Computed values

Crystal, Symmetry, Case, Theory, Remark, Result, measured
Hf3ZrO8, Amm2, "neutral O vacancy (site 1 of 6), 24-atom cell", HSE, -, calculated largest gap near E_F 3.313 eV; calculated occupied-unoccupied gap 2.106 eV, -
monoclinic ordered BeCd0.5Zn0.5TeSe, Cm, -, revPBE+D3, -, V/N 23 A^3/atom, -
orthorhombic AlAs2Ga2Sb, Pmn21, "(100)-oriented surface, d_slab = 8.2 Å", LDA, doubtful: it includes the strain energy of another functional's geometry, surface energy σ 0.7 J m⁻², -
tetragonal AgGaMnNi, P4mm, -, GGA-PBE, -, V/N 14 A^3/atom, -
trigonal ordered Sn0.375Si0.125Ge0.5, P3m1, "neutral Ge vacancy (V_Ge) (site 2 of 4), vs. pure elements, 32 atoms/cell", PBE+D3(BJ), doubtful: it includes the strain energy of another functional's geometry, E_form 1.2 eV, -
tetragonal BaFLiTe, P4/nmm, "(100)-oriented surface, d_slab = 6.7 Å", rSCAN, -, VBM depth below vacuum 4.1 eV, -
theta-Al2O3, -, "neutral O vacancy (V_O) (site 1 of 3), supercell size: 30 atoms", LDA, -, calculated largest gap near E_F 3.103 eV; calculated occupied-unoccupied gap 3.103 eV, "undoped Al2O3 (θ, C2/m): band gap = 7.4 eV"
cubic AlAs, -, "(110)-oriented surface, d_slab = 18.1 Å", WC, -, conduction band minimum below the vacuum level 4.4 eV, AlAs (F-43m): electron affinity = 3.5 eV (approximate value)
CuPt-ordered Ga0.5Al0.5As, R3m, "neutral Al on the Ga site (Al_Ga), supercell size: 28 atoms", GGA-PBEsol, -, average outward displacement of the defect's nearest neighbors -0.006 Å; maximum change in position of a host atom 0.006 Å, -
cubic Ga2LiRu, Fm-3m, "Ag substituting for Li (Ag_Li), 1/8 substitution", SevenNet-0 (machine-learned potential), -, energy of substitution 1.0 eV, -
tetragonal FeNi4Pd2Pt, P4mm, "Al substituting for Pt (Al_Pt), 1/4 substitution", r²SCAN, -, DOS near E_F (about ±0.4 eV) 0.843 states/eV per atom; near-E_F spin polarization -58.48 %; total spin moment per cell 26.99 μ_B; maximum site-projected spin moment 3.280 μ_B, -
monoclinic ordered PdSi0.5Ge0.5, P21, "(001)-oriented surface, d_slab = 16.1 Å", PET-OMat-S (machine-learned potential), -, surface energy σ 0.7 J m⁻², -